clean (0001) surface of ruthenium, H2O adsorbed on a full inhibitor layer of diethyl sulfide (bound by Et2S → C2H5S* + C2H5*; 2.5 per nm²), 1.57 nm² cell; RPBE//r2SCAN+rVV10 (remark: r2SCAN+rVV10 missed its lab check on layers' densities and losses; the reference surface relaxed to a lower form); energy of molecular adsorption, with negative values meaning bound: 0.38 eV
clean (100) surface of TiN, reaction Ru(chd)(CO)3 → C9H7O3Ru* + H* (by C-H scission, on the surface's metal atoms; Ru(chd)(CO)3 = tricarbonyl(1,3-cyclohexadiene)ruthenium) at a full inhibitor layer of ethanol (bound by EtOH → C2H5O* + ½ H2; 6.7 per nm²), 1.78 nm² cell, gas at 10 Pa; transition-state theory on rev-vdW-DF2//r2SCAN+rVV10 (remark: not checked against measurements; from a constrained structure, not a true saddle; with estimated vibrations); log10 of the reactive sticking coefficient at 250 °C: -36.9